Computed values

## sodium palladium chloride Na2PdCl6 (R-3)
rVV10 results
average electron effective mass: 1.98 m_0

## Al2 Cu2 S1 Te3 (C2)
rMS-RPBEl results
average electron effective mass: 0.20 m_0

## O4 Sr1 Te1 (P2/c)
BEEF-vdW results
average electron effective mass: 0.55 m_0

## Ba2 Co1 La2 O12 Te2 (R-3)
LDA+U results
average electron effective mass: 0.69 m_0

## Br1 Ca4 I1 N2 (R-3m)
r²SCAN results
average electron effective mass: 0.57 m_0

## Li4 O8 Se1 Te1 (P2221)
GGA-PBEsol results
average electron effective mass: 0.74 m_0

## Pb4 Se2 Sn1 Te3 (Cm)
r2SCAN+rVV10 results
remark: doubtful
average electron effective mass: 0.16 m_0

## Ag1 Cs2 Cu1 Na4 O4 (Cmmm)
MS1 results
average electron effective mass: 0.54 m_0

## H1 N1 Sr1 (Cmcm)
HISS results
average electron effective mass: 0.36 m_0

## calcium scandium copper selenide CaScCuSe3 (P21/m)
r2SCAN+D3(BJ) results
average electron effective mass: 0.50 m_0

## Ba4 Ge1 Mg4 Si3 (Pm)
r²SCAN results
remark: doubtful: the gap is so narrow that the bands may be inverted
average electron effective mass: 3.76 m_0

## Ca2GeO4 (Fddd)
BEEF-vdW results
average electron effective mass: 0.43 m_0

## Ag1 Au1 Cl4 Cs2 F2 (Fmmm)
HSE results
remark: doubtful: two programs disagree under PBEsol
average electron effective mass: 1.17 m_0

## Cs3RbKNaAs2 (P3m1)
r²SCAN results
average electron effective mass: 0.17 m_0

## gamma-InSe (R3m), sheet, 1 layer
HSE06+D3 results
average electron effective mass: 0.19 m_0

## Al2 Ga1 In1 S4 Se2 (Cm)
MS1 results
average electron effective mass: 0.34 m_0

## Al5PAs4 (Imm2)
SCAN results
remark: doubtful
average electron effective mass: 0.32 m_0

## ScAsO3 (R3m)
SOGGA11 results
average electron effective mass: 2.32 m_0

## MgPbSnS3 (P3m1)
r²SCAN results
average electron effective mass: 0.30 m_0

## BiSbSe2Te (R3m), sheet, 1 layer
rev-vdW-DF2 results
average electron effective mass: 0.10 m_0

## Cl4 Na1 O1 Ta1 (C2/m)
optB88-vdW results
average electron effective mass: 1.11 m_0

## Li2 Na2 S7 Se1 V4 (Cm)
GGA-PBEsol results
remark: doubtful
average electron effective mass: 0.84 m_0

## calcium thallium bromide CaTlBr3 (P21/m), free-standing 2D crystal, 2 layers
rVV10 results
average electron effective mass: 0.77 m_0

## potassium rubidium gold bromide KRb5Au2Br4 (C2/m)
GGA-PBEsol results
remark: doubtful
average electron effective mass: 0.77 m_0

## Mg2 Se1 Te3 Zn2 (Pm)
r²SCAN results
average electron effective mass: 0.18 m_0

## calcium magnesium niobium nitride CaMgNbN3 (C2)
HSE results
average electron effective mass: 0.58 m_0

## Br3 Cl2 Cs2 Ge1 I1 (Cm)
mBEEF results
average electron effective mass: 0.54 m_0

## sodium magnesium aluminum sulfide NaMg2AlS4 (I-42m)
GGA-PBEsol results
average electron effective mass: 0.27 m_0

## F8 Ge2 Sn1 (C2/m), free-standing 2D crystal, 2 layers
rVV10 results
average electron effective mass: 0.93 m_0

## Al2SnTe (I-42d)
HSE results
remark: doubtful
average electron effective mass: 0.18 m_0

## In1 N3 O6 Tl2 (C2)
vdW-DF results
average electron effective mass: 1.26 m_0

## Ca1 N1 O2 Ta1 (I4/mcm)
GGA-PBEsol results
average electron effective mass: 0.34 m_0